Calculated properties

HSE06 gives Li₄Be₃(PO₄)₃Cl sodalite a calculated minimum direct energy gap of 8.17 eV and a calculated SOC-corrected band gap of 8.16 eV.
r²SCAN+rVV10 gives FeSn₂(CN)₆ in P3̄, No. 147 a mean atomic volume of 15 Å3/atom.
r²SCAN+rVV10 gives InIrCl₆ in C2, No. 5 a ⟨V_Bader⟩(In) of 13.9 Å3, a ⟨V_Bader⟩(Ir) of 14.6 Å3 and a ⟨V_Bader⟩(Cl) of 27.5 Å3.
r²SCAN gives MgZn2N2 in P-3m1 a VB1–VB2 splitting of 0.00 eV.
r²SCAN gives AgZn₃ in P6̄m2, No. 187 a reflectance trough wavelength of 490 nm and a R at the reflectance dip of 71 %.
r²SCAN gives Hf₄Cr₄Si₇ in I4/mmm, No. 139 an enthalpy of formation of -0.6 eV/atom.
r²SCAN predicts that ZrVGa2 in Pnma has a magnitude of CQ(V) of 2.99 MHz and a highest V NQR frequency of 0.613 MHz.
r²SCAN+rVV10 gives C₁₂H₂₆O₂ in P2₁/c, No. 14 a mean net atomic charge of C from Bader analysis of 0.11 e, a mean net atomic charge of H from Bader analysis of 0.04 e and a mean net atomic charge of O from Bader analysis of -1.20 e.